{"compound": "third transition state in the aqueous cleavage of the Ga-O bond of Ga(OH)F(H₂O)-OGa(OH)₂(H₂O) (a cluster model of Ga₂O₃) by HF with H₃O⁺", "system": "3 further explicit waters, etchant at 1 mol/L, its parts already together, a path on which the metal first binds the new group; at this point: Ga-O breaks", "method": "ωB97M-V/SMD//B3LYP-D4", "intrinsic atomic orbital charge on the central Ga [e]": 1.45, "intrinsic atomic orbital charge on the leaving O [e]": -0.68}